Calculated properties

With HISS, we obtain for Mg on Si's site next to Sn on Si's site in α-quartz SiO2 [P3221] (net spin 2 μB at charge +2 and 1 μB at charge +1, in a metastable form at charge +1) (remark: it has rearranged away from the named sites; the same atoms are lower as another defect; such values missed their lab check) a 0 K emission peak width (FWHM) for capture of a CBM electron by the +2 charge state of 0.67 eV.
With PBE0-D3(BJ)//ωB97X-D3(BJ), we obtain for the vapor-phase elimination of atomic O from POF2 to give PF2 (remark: not checked against measurements) a BDE at 0 K of 5.06 eV.
With rev-vdW-DF2, we obtain for IrO(acac)(ad) → Ir(acac)(ad) + O(ad) on iridium (111) (acac: acetylacetonate) (remark: this method missed its lab check) an Ea from the adsorbed reactant of 0.59 eV.
With B3LYP-D4/C-PCM with no outer waters, we obtain for the aqueous [As(C3H3O4)(OH)2] complex (trigonal pyramidal, singlet, ligand bound by 1 carboxyl O, protonated at carboxyl O; ligand, in any protonation state: malonate) an As–O(carboxyl) distance of 1.952 angstrom, a minimum As–OH bond distance of 1.777 angstrom and a greatest arsenic–oxygen distance to coordinated OH⁻ of 1.799 angstrom.
Calculations on electron-impact ion-pair formation from gas-phase SnH3(SH) giving SnH2(SH)⁺ and H⁻ with ωB97M-V//ωB97X-D3(BJ) (remark: not checked against measurements) yield a 0 K thermochemical limit for the reaction of 9.61 eV.
With r2SCAN+rVV10, we obtain for N-for-O substitution at the (100)-plane 180° ferroelectric domain wall in o-phase (Pca2_1) HfO2 (with the tetragonal pattern reversed and the polar layers in register, charge -1, defect at (0.25, 0.25, 0.25) of the non-polar parent's cell, 4-fold O site, one defect per 51 Å² of wall, wall moving with oxygen crossing the cation plane) (remark: not checked against measurements) a domain-wall propagation barrier in the absence of the defect, at equal wall area of 0.097 eV.
Calculations on wurtzite-type AlN with lanthanum on 8.33% of the cation sites, filling adjoining basal planes sequentially (zero stress, Al44La4N48 supercell, lowest-energy unconstrained polarization switching path found for 48 formula units) with r2SCAN+rVV10 yield a volume per cation site (TS) of 22.71 Å3, a c/a (TS) of 1.653 and a calculated band-gap energy (at the transition state) of 2.8 eV.
With DFT-HSE06, we obtain for the point defect Ni_i in 4H-silicon carbide (spin magnetic moments of 2 and 1 μB in charge states +2 and +1, respectively, metastable in charge state +1) (remark: such energies were too low in their lab check) a vertical transition energy for radiative electron capture, initial charge state +2 of 2.13 eV and a vertical valence-band-to-defect transition energy, initial charge +2 of 1.01 eV.
Calculations on the polar Pca2₁ phase of Hf0.5Zr0.5O2 with 18.8 cat.% Er and compensating vacancies on 4.69% of O sites (zero pressure, one Hf13Zr13Er6O61 SQS) with DFT (LDA) (remark: not checked against measurements; the polar phase is strongly distorted; a more distorted form of the stress-free polar phase is lower) yield a one third of the trace of the optical dielectric tensor of 5.09.
With DD-r2SCAN, we obtain for Pt on Ga's site in wurtzite GaN [P63mc] (in its lowest form at each charge) (remark: not checked against measurements) a relaxation volume (charge state +1, electron reservoir at the VBM) of 5.5 Å3, a relaxation volume of the defect with charge +1, electron chemical potential at the CBM of 11.5 Å3, a strain derivative of the defect formation energy, dE_f/dε, for biaxial tension in the (001) plane, q = +1, EF at the VBM of -200 meV/%, a rate of change of the formation energy with uniaxial-stress tensile strain along [100], q = +1, Fermi energy at the valence band edge, lowest value over orientations of -84 meV/% and a maximum strain derivative of the defect formation energy over orientations, uniaxial tension along [100], charge state +1, Fermi level at the VBM of -59 meV/%.
Calculations on an In atom (bonded to 4 O and 1 H; to 5 O without the defect; 1.97 Å from the defect) at an O vacancy holding two H (charge +2; as one H on metal and a hydroxyl; the missing O was bonded to 2 In and 1 Zn; nearest metals In at 2.0 Å, In at 2.3 Å, Zn at 2.7 Å, Ga at 3.4 Å and Ga at 3.6 Å) in amorphous InGaZnO4 with DFT-r2SCAN (remark: not checked against measurements; a learned potential made the glass; the structure isn't a minimum in HSE06; without the cell's charged background, about 0.2 eV higher per unit of positive charge; with the core hole its sign may differ) yield an initial-state ΔBE(In 1s) vs. the In mean in the defect-free film of 0.29 eV and an initial-state In 1s core-level shift (CLS) from the same atom's binding energy in the pristine structure of 0.53 eV.
With unimolecular rate theory on ωB97M(2)//PBE0-D3(BJ), we obtain for gaseous WOI (10 Pa in 100 Pa of N2) (remark: the same calculation in ωB97M-V missed its lab check on main-group rates; spin-orbit coupling is treated only roughly; a ground state's spin is unsure) a log10 of the upper limit to the total single-step unimolecular decomposition rate in s⁻¹ at 100 °C of -32.9, a log10 of the upper limit to the total single-step unimolecular decomposition rate in s⁻¹ at 200 °C of -24.0, a log10 of the upper limit to the total single-step unimolecular decomposition rate in s⁻¹ at 300 °C of -18.2 and a log10 of the upper limit to the total single-step unimolecular decomposition rate in s⁻¹ at 400 °C of -14.2.
With LDA on r2SCAN+rVV10 geometries, we obtain for Be in place of Ga at the 180° domain wall on (10-10) in wurtzite GaN (the zigzag inversion boundary IDB*, charge -1, one defect per 99 Å² of wall, wall moving held flat) (remark: not checked against measurements) a domain-wall propagation barrier in the absence of the defect, at equal wall area of 3.459 eV.
Calculations on Ti on Mo's site at the 1/2⟨111⟩ edge dislocation in Mo [Im-3m] (Burgers vector 1/2⟨111⟩, line along ⟨112⟩, glide plane (110), one defect per 7.7 Å of line) with RPBE on PBEsol geometries (remark: the same calculation in r2SCAN missed its lab check in other metals) yield an Eb to the dislocation, positive if attractive of 0.14 eV.
With rev-vdW-DF2, we obtain for Ru in place of one Al atom 2.5 Å below the Al/Sc-terminated Al3Sc(111) surface a signed vertical distance of Ru above the clean slab's top atoms of -2.54 angstrom, a Ru displacement from the ideal lattice site of 0.06 angstrom, a shortest d(Ru–Sc) of 2.78 angstrom, a shortest d(Ru–Al) of 2.79 angstrom, a net charge on ruthenium (Bader partitioning) of -1.99 e and a maximum host-atom displacement Δr_max of 0.14 angstrom.
With rev-vdW-DF2, we obtain for solid Zr(C17H16)(Me)2 (C17H16 has SMILES CC(C)(c1ccc[cH-]1)c1cc[c-]2ccccc12) (molecular crystal in the P-1 structure, primitive cell of 2 formula units) an average Zr–C bond length of 2.489 angstrom, a nearest C–H distance between neighboring molecules of 2.57 angstrom, a shortest H···H contact between neighboring molecules of 2.15 angstrom and a shortest C···C contact between neighboring molecules of 3.42 angstrom.
With DFT-r2SCAN, we obtain for B interstitial migration in ferroelectric orthorhombic hafnium oxide (path: the lowest for long-range travel along one line, charge -1) (remark: a rival form or path lies close; not checked against measurements) an Em(ΔV/V0 = -1.5%, hydrostatic strain) of 1.299 eV, an Em(ΔV/V0 = +1.5%, hydrostatic strain) of 1.119 eV, a diffusion barrier at -2% equibiaxial strain in the (001) plane of 1.235 eV, a diffusion barrier at +2% equibiaxial strain in the (001) plane of 1.179 eV, a hopping barrier at ε = -1% under uniaxial stress σ ∥ [100] of 1.224 eV and a hopping barrier at ε = +1% under uniaxial stress σ ∥ [100] of 1.195 eV.
With CCSD(T)//ωB97X-D3(BJ), we obtain for the gas-phase DEA reaction CF3CF2CH3 + e⁻ → CF3CF2CH2 + H⁻ (parent molecule: 1,1,1,2,2-pentafluoropropane) (remark: not checked against measurements) a 0 K thermochemical limit for the reaction of 3.75 eV.
With DFT-r2SCAN, we obtain for interstitial Si in Ta4N5 [I4/m] a partial charge on silicon from Bader analysis of 3.09 e, a Si site moment, m(Si) of 0.0 μ_B, a relaxation volume of 3.6 Å3 and a shortest Si-N interatomic distance of 1.92 angstrom.
With DD-PBE0, we obtain for hydrogen interstitial (H_i) in amorphous Ga-Zn oxide with Ga:Zn = 1:5 (150-atom supercell, sample 1, EF at the CBM, referenced to ½H2) (remark: a learned potential made the glass; not checked against measurements; includes a lasting rearrangement of the glass) a most-stable-site formation energy (charge -1, OH plus two adjacent trapped electrons) of -0.61 eV.
With scalar-relativistic r2SCAN, we obtain for an isolated pair of neutral Cr and Fe atoms (lowest electronic state found, positive if the Fe end is positive) a dipole at 0.5 Å internuclear separation of -0.61 D, a dipole at 0.6 Å internuclear separation of -1.17 D, a dipole at 0.7 Å internuclear separation of -1.42 D, a dipole at 0.8 Å internuclear separation of -1.47 D, a dipole at 0.9 Å internuclear separation of -1.36 D and a dipole at 1 Å internuclear separation of -1.30 D.
Calculations on ethanethiol adsorbed on amorphous Si3N4, surface groups: 4.3 NH2/nm² + 4.3 NH/nm² (10 Pa gas pressure, 1.16 nm² cell) with transition-state theory on HSE06-D3(BJ)//r2SCAN+rVV10 (remark: not checked against measurements; one patch of a glass that a learned potential made; the slab has a lower form) yield a log10 of the equilibrium fractional coverage by the intact molecule at 250 °C, ignoring reactions of -5.7.
Calculations on the gas-phase reaction ZrCl3(NHiPr) → ZrCl3(NH2) + propene with ωB97M-V//PBE0-D3(BJ) (remark: not checked against measurements) yield a ΔH‡_298K for a single step of 283.0 kJ mol⁻¹, a GTS − G_reactants at 298 K and 1 bar, single step of 280 kJ mol⁻¹, a GTS − G_reactants at 500 K and 1 bar, single step of 277 kJ mol⁻¹ and a GTS − G_reactants at 700 K and 1 bar, single step of 274 kJ mol⁻¹.
With r2SCAN+rVV10, we obtain for a free-standing (100) film of 6 cation layers cut from polar orthorhombic (Pca21) Hf0.5Zr0.5O2 (polar axis c, Hf and Zr in alternate planes, at +3% biaxial strain, bare) (remark: not checked against measurements; it may have no barrier to the lower form; only metastable) a mean bond length of oxygen with 2 cation neighbours on the negatively polarised face of 2.03 angstrom, an average Bader charge of 2-fold cation-coordinated oxygen at the negatively polarized surface of -1.28 e, a mean bond length of oxygen with 3 cation neighbours on the negatively polarised face of 2.09 angstrom and an average Bader charge of 3-fold cation-coordinated oxygen at the negatively polarized surface of -1.32 e.